{"compound": "Tl4AtBr3", "space_group": "Cmmm", "method": "r²SCAN shifted to the HSE06 gap + SOC", "long-wavelength refractive index": 2.42, "ε_inf": 5.88, "refractive index at 589 nm": 2.78, "long-wavelength birefringence": 0.016, "birefringence Δn at 589 nm": 0.049, "E_onset (direct absorption, α = 1/μm) [eV]": 2.01}
{"compound": "hexagonal ErAl3C3", "space_group": "P6_3/mmc", "method": "r²SCAN shifted to the HSE06 gap", "long-wavelength refractive index": 3.01, "ε_inf": 9.06, "refractive index at 589 nm": 3.63, "long-wavelength birefringence": 0.132, "birefringence Δn at 589 nm": 0.377, "E_onset (direct absorption, α = 1/μm) [eV]": 1.83}
{"compound": "triclinic CsHIF7", "space_group": "P-1", "method": "r²SCAN shifted to the HSE06 gap", "long-wavelength refractive index": 1.55, "ε_inf": 2.40, "refractive index at 589 nm": 1.57, "long-wavelength birefringence": 0.073, "birefringence Δn at 589 nm": 0.076, "V-number": 45}
{"compound": "KNa2AcBr6", "space_group": "R3", "method": "r²SCAN+rVV10 shifted to the HSE06 gap", "long-wavelength refractive index": 1.71, "ε_inf": 2.94, "refractive index at 589 nm": 1.75, "long-wavelength birefringence": 0.008, "birefringence Δn at 589 nm": 0.008, "V-number": 34}
{"compound": "tetragonal SrZrN2", "space_group": "P4/nmm", "method": "r²SCAN shifted to the HSE06 gap", "long-wavelength refractive index": 2.44, "ε_inf": 5.96, "refractive index at 589 nm": 2.63, "long-wavelength birefringence": 0.140, "birefringence Δn at 589 nm": 0.072, "E_onset (direct absorption, α = 1/μm) [eV]": 2.31}
{"compound": "K2MgSnO4", "space_group": "I-4", "method": "r²SCAN shifted to the HSE06 gap", "long-wavelength refractive index": 1.68, "ε_inf": 2.82, "refractive index at 589 nm": 1.71, "long-wavelength birefringence": 0.018, "birefringence Δn at 589 nm": 0.017, "V-number": 31}
{"compound": "monoclinic C7H6K3N3O4PbS3", "space_group": "P2_1/m", "method": "r²SCAN shifted to the HSE06 gap + SOC", "long-wavelength refractive index": 1.77, "ε_inf": 3.14, "refractive index at 589 nm": 1.82, "long-wavelength birefringence": 0.252, "birefringence Δn at 589 nm": 0.284, "V-number": 23}
{"compound": "rhombohedral Cs3(B12H12)I", "space_group": "R-3m", "method": "r²SCAN shifted to the HSE06 gap", "long-wavelength refractive index": 1.77, "ε_inf": 3.13, "refractive index at 589 nm": 1.80, "long-wavelength birefringence": 0.005, "birefringence Δn at 589 nm": 0.006, "V-number": 38}
{"compound": "monoclinic Ca3PBr3", "space_group": "P2_1/m", "method": "r²SCAN+rVV10 shifted to the HSE06 gap", "long-wavelength refractive index": 2.05, "ε_inf": 4.20, "refractive index at 589 nm": 2.17, "long-wavelength birefringence": 0.030, "birefringence Δn at 589 nm": 0.062, "E_onset (direct absorption, α = 1/μm) [eV]": 2.77}
{"compound": "monoclinic Sr2CaI6", "space_group": "C2/m", "method": "r²SCAN+rVV10 shifted to the HSE06 gap", "long-wavelength refractive index": 1.89, "ε_inf": 3.56, "refractive index at 589 nm": 1.94, "long-wavelength birefringence": 0.017, "birefringence Δn at 589 nm": 0.019, "V-number": 25}
{"compound": "triclinic La2Tc2O9", "space_group": "P-1", "method": "r²SCAN shifted to the HSE06 gap", "long-wavelength refractive index": 2.89, "ε_inf": 8.36, "refractive index at 589 nm": 2.07, "long-wavelength birefringence": 1.076, "birefringence Δn at 589 nm": 0.989, "E_onset (direct absorption, α = 1/μm) [eV]": 1.01}
{"compound": "C7H3N2O6Rb", "space_group": "C2/c", "method": "r²SCAN+rVV10 shifted to the HSE06 gap", "long-wavelength refractive index": 1.75, "ε_inf": 3.07, "refractive index at 589 nm": 1.80, "long-wavelength birefringence": 0.424, "birefringence Δn at 589 nm": 0.477, "V-number": 20}
{"compound": "orthorhombic Fr2ZnGe", "space_group": "Cmcm", "method": "r²SCAN shifted to the HSE06 gap", "long-wavelength refractive index": 3.23, "ε_inf": 10.5, "refractive index at 589 nm": 3.68, "long-wavelength birefringence": 0.581, "birefringence Δn at 589 nm": 0.813, "E_onset (direct absorption, α = 1/μm) [eV]": 0.97}
{"compound": "TiSe3", "space_group": "P21/m", "method": "r²SCAN+rVV10 shifted to the HSE06 gap", "long-wavelength refractive index": 3.64, "ε_inf": 13.2, "refractive index at 589 nm": 4.06, "long-wavelength birefringence": 0.808, "birefringence Δn at 589 nm": 1.816, "E_onset (direct absorption, α = 1/μm) [eV]": 1.14}
{"compound": "monoclinic La2SiO5", "space_group": "P2_1/c", "method": "r²SCAN shifted to the HSE06 gap", "long-wavelength refractive index": 1.86, "ε_inf": 3.46, "refractive index at 589 nm": 1.89, "long-wavelength birefringence": 0.045, "birefringence Δn at 589 nm": 0.047, "V-number": 48, "observed": "refractive index 1.875 (at 589 nm, greatest principal value)"}
{"compound": "K6MnSe4", "space_group": "P63mc", "method": "r²SCAN+rVV10 shifted to the HSE06 gap", "long-wavelength refractive index": 1.93, "ε_inf": 3.73, "refractive index at 589 nm": 2.04, "long-wavelength birefringence": 0.011, "birefringence Δn at 589 nm": 0.020, "E_onset (direct absorption, α = 1/μm) [eV]": 2.66}
{"compound": "Tl2MnF5·H2O", "space_group": "Cmcm", "method": "r²SCAN+U+rVV10 shifted to the HSE06 gap", "long-wavelength refractive index": 1.76, "ε_inf": 3.10, "refractive index at 589 nm": 1.79, "long-wavelength birefringence": 0.059, "birefringence Δn at 589 nm": 0.065, "V-number": 35}
{"compound": "C32H26CuN8O10", "space_group": "P-1", "method": "r²SCAN+rVV10 shifted to the HSE06 gap", "long-wavelength refractive index": 1.73, "ε_inf": 3.00, "refractive index at 589 nm": 1.77, "long-wavelength birefringence": 0.322, "birefringence Δn at 589 nm": 0.361, "V-number": 25}
{"compound": "monoclinic Na2LaAcSe4", "space_group": "P2/m", "method": "r²SCAN+rVV10 shifted to the HSE06 gap", "long-wavelength refractive index": 2.32, "ε_inf": 5.38, "refractive index at 589 nm": 2.47, "long-wavelength birefringence": 0.113, "birefringence Δn at 589 nm": 0.139, "V-number": 11}
{"compound": "orthorhombic Cs2RbGaBi2", "space_group": "Ibam", "method": "r²SCAN+rVV10 shifted to the HSE06 gap", "long-wavelength refractive index": 3.05, "ε_inf": 9.30, "refractive index at 589 nm": 3.33, "long-wavelength birefringence": 0.256, "birefringence Δn at 589 nm": 0.500, "E_onset (direct absorption, α = 1/μm) [eV]": 0.87}
{"compound": "Pm2TeS2", "space_group": "P-3m1", "method": "r²SCAN+rVV10 shifted to the HSE06 gap", "long-wavelength refractive index": 2.64, "ε_inf": 6.95, "refractive index at 589 nm": 2.85, "long-wavelength birefringence": 0.042, "birefringence Δn at 589 nm": 0.068, "E_onset (direct absorption, α = 1/μm) [eV]": 2.87}
{"compound": "triclinic C22H20N2O8", "space_group": "P-1", "method": "r²SCAN+rVV10 shifted to the HSE06 gap", "long-wavelength refractive index": 1.79, "ε_inf": 3.20, "refractive index at 589 nm": 1.84, "long-wavelength birefringence": 0.433, "birefringence Δn at 589 nm": 0.485, "V-number": 22}
{"compound": "Fe(NO3)3·5H2O", "space_group": "P-1", "method": "r²SCAN+U+rVV10 shifted to the HSE06 gap", "long-wavelength refractive index": 1.64, "ε_inf": 2.68, "refractive index at 589 nm": 1.67, "long-wavelength birefringence": 0.163, "birefringence Δn at 589 nm": 0.174, "V-number": 29}
{"compound": "monoclinic CsNa(NO3)2", "space_group": "C2/c", "method": "r²SCAN shifted to the HSE06 gap", "long-wavelength refractive index": 1.55, "ε_inf": 2.41, "refractive index at 589 nm": 1.57, "long-wavelength birefringence": 0.200, "birefringence Δn at 589 nm": 0.214, "V-number": 44}
{"compound": "monoclinic FeBAs2O6", "space_group": "C2/c", "method": "r²SCAN+U+rVV10 shifted to the HSE06 gap", "long-wavelength refractive index": 1.97, "ε_inf": 3.88, "refractive index at 589 nm": 2.03, "long-wavelength birefringence": 0.192, "birefringence Δn at 589 nm": 0.218, "V-number": 20}
{"compound": "orthorhombic LaBiSe3", "space_group": "Cmcm", "method": "r²SCAN shifted to the HSE06 gap + SOC", "long-wavelength refractive index": 3.64, "ε_inf": 13.2, "refractive index at 589 nm": 4.34, "long-wavelength birefringence": 0.253, "birefringence Δn at 589 nm": 0.955, "E_onset (direct absorption, α = 1/μm) [eV]": 0.71}
{"compound": "Li3Sc3HfSe8", "space_group": "R-3m", "method": "r²SCAN shifted to the HSE06 gap", "long-wavelength refractive index": 2.69, "ε_inf": 7.23, "refractive index at 589 nm": 3.03, "long-wavelength birefringence": 0.259, "birefringence Δn at 589 nm": 0.460, "E_onset (direct absorption, α = 1/μm) [eV]": 2.60}
{"compound": "AgPd(SO4)2", "space_group": "P-1", "method": "r²SCAN shifted to the HSE06 gap", "long-wavelength refractive index": 2.10, "ε_inf": 4.39, "refractive index at 589 nm": 2.31, "long-wavelength birefringence": 0.181, "birefringence Δn at 589 nm": 0.246, "E_onset (direct absorption, α = 1/μm) [eV]": 2.36}
{"compound": "orthorhombic KBaPO4", "space_group": "Pnma", "method": "r²SCAN shifted to the HSE06 gap", "long-wavelength refractive index": 1.66, "ε_inf": 2.74, "refractive index at 589 nm": 1.67, "long-wavelength birefringence": 0.008, "birefringence Δn at 589 nm": 0.008, "V-number": 69}
{"compound": "C34H22F4", "space_group": "P-1", "method": "r²SCAN+rVV10 shifted to the HSE06 gap", "long-wavelength refractive index": 1.89, "ε_inf": 3.58, "refractive index at 589 nm": 2.02, "long-wavelength birefringence": 0.422, "birefringence Δn at 589 nm": 0.597, "V-number": 6.2}
{"compound": "KLaTeS", "space_group": "R3m", "method": "r²SCAN+rVV10 shifted to the HSE06 gap", "long-wavelength refractive index": 2.33, "ε_inf": 5.43, "refractive index at 589 nm": 2.54, "long-wavelength birefringence": 0.131, "birefringence Δn at 589 nm": 0.215, "E_onset (direct absorption, α = 1/μm) [eV]": 2.89}
{"compound": "trigonal AlSiCN", "space_group": "P3m1", "method": "r²SCAN shifted to the HSE06 gap", "long-wavelength refractive index": 2.26, "ε_inf": 5.11, "refractive index at 589 nm": 2.31, "long-wavelength birefringence": 0.006, "birefringence Δn at 589 nm": 0.007, "V-number": 34}